Formula & System & Method & Remark & Change in electrostatic potential from the vacuum below to the vacuum above at s = 4.73 Å along the path [V] \\
\hline
α-In$_{2}$Se$_{3}$-type monolayer of AlInSe$_{3}$ (Se-Al-Se-In-Se from the bottom) & coherent reversal at constant lattice from tetrahedral-bottom, octahedral-top, s = all-atom path length, polar form with tetrahedral site at bottom & r2SCAN+rVV10 & not checked against measurements & 1.55 \\